With LDA, we obtain for TiVMoRuN2 (No. 5) a density of states within about 0.4 eV of the Fermi level of 0.664 states/eV per atom.
Experimentally, MnAl (τ, P4/mmm) has an ordered moment of 1.94 μB (for Mn). Calculations on L10 MnAl with optB88-vdW yield a density of states within about 0.4 eV of the Fermi level of 0.627 states/eV per atom, a spin polarisation near the Fermi level of -33.25 % and a largest spin moment on one atom of 2.357 μB.
Calculations on MgCdSc8Zr2 (I4/mmm) (+1.6% biaxial strain in the (110) plane, other dimensions held) with HISS yield a density of states within about 0.4 eV of the Fermi level of 0.984 states/eV per atom, an energy relative to the unstrained cell of 6.124 meV/atom and a mean in-plane stress, positive in tension of 2.457 GPa.
Calculations on Zr2Ta2SiGe (Imma) with HSE06 yield a density of states within about 0.4 eV of the Fermi level of 0.314 states/eV per atom.
With r2SCAN-L, we obtain for Ge2Nb4GaSiSb4 (No. 121) a density of states within about 0.4 eV of the Fermi level of 0.281 states/eV per atom and an energy of mixing from GeNb2SiSb2 and GeNb2GaSb2 in the P-4m2 structure of -8.329 meV/atom.
With r²SCAN, we obtain for InAl5N4Sb2 (R3) a density of states within about 0.4 eV of the Fermi level of 0.053 states/eV per atom.
With WC, we obtain for Sc2ZrPd2Pt (No. 71) a density of states within about 0.4 eV of the Fermi level of 0.578 states/eV per atom.
Calculations on PbGe3Si8 (No. 156) with PBEsol yield a density of states within about 0.4 eV of the Fermi level of 0.118 states/eV per atom, a shear modulus (Hill average) of 45.20 GPa, a Young's modulus (Hill average) of 113.4 GPa, an elastic constant C11 of 143.0 GPa, an elastic constant C12 of 48.58 GPa and an elastic constant C13 of 38.68 GPa.
With WC, we obtain for Sr3Hf3Sb2P4 (P-1) a density of states within about 0.4 eV of the Fermi level of 0.240 states/eV per atom.
Calculations on La3Sn (No. 221) with LAK yield a density of states within about 0.4 eV of the Fermi level of 1.106 states/eV per atom.
Calculations on Si3Ge2C (No. 44) with PBEsol yield a density of states within about 0.4 eV of the Fermi level of 0.104 states/eV per atom, a highest zone-centre vibration of the computed cell of 742.6 cm⁻¹ and an energy of mixing from Si5C and Ge5C in the Imm2 structure of -45.48 meV/atom.
Calculations on Y2ScPt6Pd3 (C2/m) with r²SCAN yield a density of states within about 0.4 eV of the Fermi level of 0.647 states/eV per atom, a highest zone-centre vibration of the computed cell of 217.9 cm⁻¹ and an energy of mixing from YPt2Pd and ScPt2Pd in the P4/mmm structure of 9.571 meV/atom.